Computed values

PBEsol on r2SCAN+rVV10 geometries gives a shorted capacitor of wurtzite Al0.67Sc0.33N (0001) between Mo(110) electrodes (8 cation planes thick, ordered alloy with zigzag chains of the rarer cation, bcc Mo strained to fit the film, abrupt single-domain model, with W in place of the metal of the electrode's first plane at its top interface, polarized away from the top interface) (remark: not checked against measurements) a shift of the top interface's electron barrier from the unmodified interface's of -0.04 eV.